We ran r2SCAN on Mo2CrB2H (P4/mbm) and found that its formation energy from the elements is -0.27 eV per atom. We ran r2SCAN+rVV10 on lithium orthogermanate (Cmcm) and found that its mass density is 3.22 g cm⁻³, its energy relative to the most stable decomposition products is -33 meV per atom and its cohesive energy of the solid is 4.62 eV per atom. We ran PBE on CrOsCu (P-3m1) and found that its magnetic moment per atom is 0.00 μB/atom. When lithium titanium silicate (P-1) is calculated with r2SCAN+U, the magnetic moment per atom is 0.00 μB/atom. When KEuAlNbO6 (P1) is calculated with r2SCAN, the formation energy from the elements is -2.94 eV per atom. When LiVBr4 (P21/c) is calculated with r2SCAN+U+rVV10, the formation energy from the elements is -1.22 eV per atom. When BaSr3Mn4O12 (P-6m2) is calculated with r2SCAN+U, the magnetic moment per atom is 0.00 μB/atom. We ran r2SCAN+rVV10 on Ba2Hf2Se5S (P21/m) and found that its formation energy from the elements is -1.98 eV per atom. We ran r2SCAN+rVV10 on Na6BiH2Br (Fm-3m) and found that its energy relative to the most stable decomposition products is 30 meV per atom. We ran r2SCAN on ScMoO3 (R-3) and found that its magnetic moment per atom is 0.00 μB/atom. We ran r2SCAN+rVV10 on HfMo2O8 (P-3m1) and found that its mass density is 4.91 g cm⁻³, its energy relative to the most stable decomposition products is 27 meV per atom and its cohesive energy of the solid is 6.32 eV per atom. When Hf2TiN4 (Imma) is calculated with r2SCAN, the mass density is 8.83 g cm⁻³, the energy relative to the most stable decomposition products is 77 meV per atom and the cohesive energy of the solid is 6.96 eV per atom. We ran LDA on NaLi5(CO3)3 (P1) (compare: mixture) and found that its V_LDA is 9.15 A^3/atom and its E_f (LDA) is -2.116 eV per atom. We ran r2SCAN+U on Rb2Li3Mn3O8 (F222) and found that its atomic volume is 19.1 A^3/atom. When Li5Co2Cr3O10 (P-1) is calculated with PBE, the calculated band gap is 0.94 eV. When BaHf(BO3)2 (R-3m) is calculated with PBE, the calculated smallest direct gap is 4.31 eV. When AgBr2 (I-4) is calculated with r2SCAN+rVV10, the magnetic moment per atom is 0.00 μB/atom. When LaCo3Ge2 (P6/mmm) is calculated with r2SCAN, the mass density is 8.40 g cm⁻³, the energy relative to the most stable decomposition products is 159 meV per atom, the cohesive energy of the solid is 4.60 eV per atom and the density of states at the Fermi level is 0.35 per eV per atom. We ran r2SCAN on Mn3Ru3BAs2 (P-62m) and found that its atomic volume is 13.2 A^3/atom. When PdICl (Pc) is calculated with HSE06, the calculated smallest direct gap is 1.72 eV. When Na2BiF6 (P4_2/mnm) is calculated with r2SCAN, the mass density is 4.40 g cm⁻³ and the cohesive energy of the solid is 3.66 eV per atom. We ran r2SCAN+rVV10 on AlHSe (Pnma) and found that its mass density is 3.25 g cm⁻³ and its cohesive energy of the solid is 3.48 eV per atom. When Zn(OCN)2 (C2/m) is calculated with r2SCAN+rVV10, the mass density is 2.97 g cm⁻³, the energy relative to the most stable decomposition products is 191 meV per atom and the cohesive energy of the solid is 5.25 eV per atom. When La2Rh3Sn5 (Ibam) is calculated with r2SCAN, the formation energy from the elements is -0.79 eV per atom. When Ca3Mn2B10 (P2/m) is calculated with HSE06, the calculated band gap is 0.00 eV. We ran PBE on MnRh2Be (P4/mmm) and found that its magnetic moment per atom is 0.00 μB/atom. When Sc3Al (Pm-3m) is calculated with PBE, the calculated band gap is 0.00 eV. When Be2Fe(PO4)2 (P-3) (double counting: following, kelvin: 600) is calculated with PBEsol+DMFT at 600 K, paramagnetic, the DMFT gap in the paramagnetic phase is 4.8 eV, the largest long-lived local moment along one axis in paramagnetic DMFT is 3.9 Bohr magnetons and the largest DMFT instantaneous local moment m_inst along the spin quantisation axis is 3.91 Bohr magnetons. When BaCaP2Se6 (P21) is calculated with HSE06, the calculated smallest direct gap is 3.20 eV. We ran r2SCAN on Yb2Zn3Ge3 (C2/m) and found that its mass density is 8.23 g cm⁻³, its energy relative to the most stable decomposition products is -33 meV per atom, its cohesive energy of the solid is 3.05 eV per atom and its density of states at the Fermi level is 0.55 per eV per atom. We ran r2SCAN+rVV10 on CuZn2GaTe4 (I-42m) and found that its formation energy from the elements is -0.42 eV per atom. When AsO2Cl3 (Pc) is calculated with r2SCAN+D4, the calculated band gap is 2.98 eV.